Calculated properties

Task: estimate the LAK on r2SCAN geometries result for a Ga atom (bonded to 5 O at 1.83 to 2.18 Å) in amorphous indium-gallium oxide (1:5 In:Ga) (sample 3, generated by quenching, no defect introduced) (remark: such values missed their lab check; a learned potential made the glass).
Answer: quadrupole coupling C_Q of ⁷¹Ga -20.1 MHz

Q: What does HSE06 on r2SCAN geometries give for a Ga atom (bonded to 4 O; to 5 O without the defect; 2.53 Å from the defect) at an O vacancy (charge 0; the missing O was bonded to 2 Ga and 2 Zn; nearest metals Zn at 1.6 Å, Zn at 1.6 Å, Ga at 1.9 Å, Ga at 2.5 Å and Ga at 3.5 Å) in amorphous gallium-zinc oxide (2:1 Ga:Zn) (remark: such values missed their lab check; a learned potential made the glass)?
A: The quadrupole coupling C_Q of ⁷¹Ga is 24.5 MHz.

Task: estimate the LAK on r2SCAN geometries result for a Ga atom (with a share of the trapped electrons; neighbours O at 1.87, 1.92 and 1.93 Å; nearest metal Ga at 2.64 Å; 1.58 Å from the defect) at an O vacancy (charge 0; the missing O was bonded to 3 Ga; nearest metals Ga at 1.6 Å, Ga at 1.7 Å, Ga at 2.4 Å, Zn at 3.0 Å and Zn at 3.4 Å) in amorphous gallium-zinc oxide (1:1 Ga:Zn) (remark: such values missed their lab check; a learned potential made the glass).
Answer: quadrupole coupling C_Q of ⁷¹Ga -14.9 MHz and field-gradient asymmetry η 0.59

Task: estimate the LAK on r2SCAN geometries result for a Ga atom (neighbours O at 1.85, 1.88, 1.96, 2.01 and 2.17 Å; nearest metal Ga at 3.03 Å; 1.77 Å from the defect) at an O vacancy (charge +2; the missing O was bonded to 3 Ga; nearest metals Ga at 1.8 Å, Ga at 2.5 Å, Ga at 2.5 Å, Ga at 2.5 Å and Ga at 3.1 Å) in amorphous Ga2O3 (remark: such values missed their lab check; a learned potential made the glass; includes a lasting rearrangement of the glass).
Answer: quadrupole coupling C_Q of ⁷¹Ga -17.6 MHz and field-gradient asymmetry η 0.77

Task: estimate the LAK on r2SCAN geometries result for a Ga atom (with a share of the trapped electrons; neighbours O at 1.90, 1.93 and 1.94 Å; nearest metal Ga at 2.62 Å; 1.71 Å from the defect) at an O vacancy with one H 2.3 Å away (charge -1; as H on metal; the missing O was bonded to 1 In and 3 Ga; the metals nearest to the vacant site are Ga at 1.6 Å, Ga at 1.7 Å, Ga at 2.3 Å, In at 2.7 Å and Ga at 3.3 Å) in amorphous indium-gallium oxide (1:2 In:Ga) (remark: such values missed their lab check; a learned potential made the glass; metals trap two of the electrons, and in HSE06 such forms are almost never as stable as charge +1; the sign means little, as η is near 1).
Answer: quadrupole coupling C_Q of ⁷¹Ga -18.6 MHz and field-gradient asymmetry η 0.96

Task: estimate the DFT (r2SCAN) result for a Ga atom (neighbours O at 1.85, 1.86 and 1.88 Å; H at 1.55 Å; nearest metal Zn at 2.98 Å; 1.55 Å from the defect) at interstitial H (charge -1; as H on metal; nearest metals Ga at 1.5 Å, Zn at 2.0 Å, Ga at 3.0 Å, Ga at 3.3 Å and Ga at 3.3 Å) in amorphous gallium-zinc oxide (5:1 Ga:Zn) (remark: such values missed their lab check; a learned potential made the glass; usually not the lowest form at this charge; includes a lasting rearrangement of the glass).
Answer: quadrupole coupling C_Q of ⁷¹Ga -24.4 MHz and field-gradient asymmetry η 0.25

Task: estimate the r2SCAN with semicore states result for a Ga atom (bonded to 6 O at 1.92 to 2.12 Å) in amorphous InGaZnO_x (In/Ga/Zn molar ratio 1/4/1) (sample 7, generated by quenching, no defect introduced) (remark: such values missed their lab check; a learned potential made the glass; the sign means little, as η is near 1).
Answer: quadrupole coupling C_Q of ⁷¹Ga -9.8 MHz

Q: What does LAK on r2SCAN geometries give for a Ga atom (bonded to 4 O; 3.35 Å from the defect) at an O vacancy (charge 0; the missing O was bonded to 2 Ga and 1 Zn; nearest metals Ga at 1.5 Å, Ga at 1.6 Å, Zn at 2.4 Å, Ga at 3.3 Å and Zn at 3.5 Å) in amorphous InGaZnO_x (In/Ga/Zn molar ratio 1/3/6) (remark: such values missed their lab check; a learned potential made the glass)?
A: The quadrupole coupling C_Q of ⁷¹Ga is 11.2 MHz.

Task: estimate the LAK on r2SCAN geometries result for a Ga atom (bonded to 4 O; 3.64 Å from the defect) at an O vacancy (charge 0; the missing O was bonded to 1 In, 1 Ga and 1 Zn; nearest metals Ga at 1.6 Å, Zn at 1.6 Å, In at 1.9 Å, Ga at 3.5 Å and Ga at 3.6 Å) in amorphous InGaZnO4 generated with a cooling rate of 3 K/ps (remark: such values missed their lab check; a learned potential made the glass).
Answer: quadrupole coupling C_Q of ⁷¹Ga 12.5 MHz

Task: estimate the LAK on r2SCAN geometries result for a Ga atom (bonded to 5 O; 3.34 Å from the defect) at interstitial H (charge -1; as a hydroxyl; nearest metals Ga at 2.3 Å, Ga at 2.5 Å, In at 2.6 Å, Ga at 2.6 Å and In at 2.9 Å) in amorphous indium-gallium oxide (1:1 In:Ga) (remark: such values missed their lab check; a learned potential made the glass; metals trap two of the electrons, and in HSE06 such forms are almost never as stable as charge +1; includes a lasting rearrangement of the glass).
Answer: quadrupole coupling C_Q of ⁷¹Ga -24.8 MHz

Task: estimate the LAK on r2SCAN geometries result for a Ga atom (bonded to 5 O; 2.96 Å from the defect) at interstitial H (charge +1; as a hydroxyl; nearest metals In at 2.4 Å, Zn at 2.6 Å, In at 2.6 Å, In at 2.9 Å and Ga at 3.0 Å) in amorphous InGaZnO_x (In/Ga/Zn molar ratio 3/1/1) (remark: such values missed their lab check; a learned potential made the glass).
Answer: quadrupole coupling C_Q of ⁷¹Ga -13.5 MHz

Task: estimate the DFT (r2SCAN) result for a Ga atom (bonded to 4 O; 2.53 Å from the defect) at an O vacancy with one H 4.4 Å away (charge -1; as H on metal; the missing O was bonded to 3 In; the metals nearest to the vacant site are In at 1.5 Å, In at 2.2 Å, Ga at 2.5 Å, In at 2.7 Å and In at 3.5 Å) in amorphous InGaZnO_x (In/Ga/Zn molar ratio 3/1/2) (remark: such values missed their lab check; a learned potential made the glass; it may ionize in a larger cell; metals trap two of the electrons, and in HSE06 such forms are almost never as stable as charge +1; includes a lasting rearrangement of the glass).
Answer: quadrupole coupling C_Q of ⁷¹Ga 27.8 MHz and field-gradient asymmetry η 0.61

Q: What does LAK on r2SCAN geometries give for a Ga atom (bonded to 5 O at 1.90 to 2.07 Å) in amorphous indium-gallium oxide (3:1 In:Ga) (sample 8, generated by quenching, no defect introduced) (remark: such values missed their lab check; a learned potential made the glass)?
A: The quadrupole coupling C_Q of ⁷¹Ga is -12.8 MHz.

Task: estimate the DFT (r2SCAN) result for a Ga atom (bonded to 4 O; 3.27 Å from the defect) at an O vacancy (charge +2; the missing O was bonded to 4 In; nearest metals In at 2.4 Å, In at 2.4 Å, In at 2.6 Å, In at 2.7 Å and Ga at 3.3 Å) in amorphous InGaZnO_x (In/Ga/Zn molar ratio 3/2/1) (remark: such values missed their lab check; a learned potential made the glass; includes a lasting rearrangement of the glass).
Answer: quadrupole coupling C_Q of ⁷¹Ga 31.8 MHz and field-gradient asymmetry η 0.80

Task: estimate the DFT (r2SCAN) result for a Ga atom (bonded to 4 O; 3.52 Å from the defect) at an O vacancy (charge +2; the missing O was bonded to 1 In, 1 Ga and 2 Zn; nearest metals Ga at 2.5 Å, In at 2.6 Å, Zn at 2.6 Å, Zn at 3.4 Å and Ga at 3.5 Å) in amorphous InGaZnO_x (In/Ga/Zn molar ratio 1/2/1) (remark: such values missed their lab check; a learned potential made the glass).
Answer: quadrupole coupling C_Q of ⁷¹Ga -21.8 MHz and field-gradient asymmetry η 0.27

Task: estimate the r2SCAN with semicore states result for a Ga atom (bonded to 4 O at 1.86 to 1.88 Å) in amorphous InGaZnO_x (In/Ga/Zn molar ratio 2/1/3) (sample 6, generated by quenching, no defect introduced) (remark: such values missed their lab check; a learned potential made the glass).
Answer: quadrupole coupling C_Q of ⁷¹Ga 11.2 MHz